When La3Ni2N3P2 (I4/mmm) is calculated with PBEsol, the lowest Γ-point phonon frequency excluding acoustic modes (imaginary reported as negative) is 89.79 1/cm.
When SnZnS2 (Cm) is calculated with rVV10 (remark: doubtful: it relaxed to a cell whose proportions differ from the given one's by over 8%), the lowest Γ-point phonon frequency excluding acoustic modes (imaginary reported as negative) is 73.32 1/cm.
When Al2GeO5 (Cmcm) is calculated with PBEsol, the lowest Γ-point phonon frequency excluding acoustic modes (imaginary reported as negative) is 154.5 1/cm, the average ε_∞ is 3.411 and the isotropically averaged refractive index n(λ → ∞) is 1.847.
When monoclinic NiWO4 (nickel(II) tungstate) (P2_1/c) is calculated with PET-OMat-S (machine-learned potential), the lowest Γ-point phonon frequency excluding acoustic modes (imaginary reported as negative) is 71.48 1/cm.
We ran PET-OMat-S (machine-learned potential) on rhombohedral CdHg3ZnTe5 (R3m) and found that its lowest Γ-point phonon frequency excluding acoustic modes (imaginary reported as negative) is 18.57 1/cm.
We ran PBEsol on MgSbSe2I (C2/m) and found that its lowest Γ-point phonon frequency excluding acoustic modes (imaginary reported as negative) is 40.32 1/cm.
When TiMnRuAl (F-43m) is calculated with PET-OMat-S (machine-learned potential), the lowest Γ-point phonon frequency excluding acoustic modes (imaginary reported as negative) is 205.5 1/cm.
We ran PBEsol on Pd2NiTe6 (P-31m) and found that its lowest Γ-point phonon frequency excluding acoustic modes (imaginary reported as negative) is 75.75 1/cm.
We ran MEAM (force field) on monoclinic FeCo3Ni2 (C2/m) and found that its lowest Γ-point phonon frequency excluding acoustic modes (imaginary reported as negative) is 120.7 1/cm.
When tetragonal Mg4NiCu (P4/mcc) is calculated with MACE-MPA-0 (machine-learned potential), the lowest Γ-point phonon frequency excluding acoustic modes (imaginary reported as negative) is 72.74 1/cm.
When Cs2TeCl4Br2 (I4/mmm) is calculated with PET-OMat-S (machine-learned potential), the lowest Γ-point phonon frequency excluding acoustic modes (imaginary reported as negative) is 17.89 1/cm.
We ran SevenNet-l3i5 (machine-learned potential) on rhombohedral KRhF6 (R-3m) and found that its lowest Γ-point phonon frequency excluding acoustic modes (imaginary reported as negative) is -41.62 1/cm.
We ran PET-OMat-S (machine-learned potential) on tetragonal TaV2Fe3 (P4/mmm) and found that its lowest Γ-point phonon frequency excluding acoustic modes (imaginary reported as negative) is 91.87 1/cm.
We ran SevenNet-l3i5 (machine-learned potential) on rhombohedral Ti3W3Al2 (R32) and found that its lowest Γ-point phonon frequency excluding acoustic modes (imaginary reported as negative) is 92.09 1/cm.
We ran PET-OMAD-S (machine-learned potential) on orthorhombic V3SiC (Pnma) and found that its lowest Γ-point phonon frequency excluding acoustic modes (imaginary reported as negative) is 115.7 1/cm.
We ran PET-OMAD-S (machine-learned potential) on tetragonal LiBaBi (P4/nmm) and found that its lowest Γ-point phonon frequency excluding acoustic modes (imaginary reported as negative) is 49.40 1/cm.